According to RPBE//rev-vdW-DF2, the reaction N2O* → NO* + N* on Ru(0001) precovered with 1.9 (MeCp) per nm² (1.59 nm² cell) (remark: the clean surface's value is doubtful; the clean surface's cell may differ in width) has an ETS(covered) − ETS(clean), both relative to the gas phase of 0.02 eV.

According to r2SCAN+rVV10//rev-vdW-DF2, HCOOH* → HCO* + OH* on PF3/Rh(111) (PF3 precoverage = 3.0 nm⁻²) (simulation cell of 1.01 nm² in the surface plane) (remark: the same calculation in rev-vdW-DF2 missed its lab check on clean surfaces' barriers; the barrier may be too high, as the path starts above the reactants' lowest state; the slab's lower magnetic state isn't used; the clean surface's value is doubtful) has an ETS(covered) − ETS(clean), both relative to the gas phase of -0.02 eV.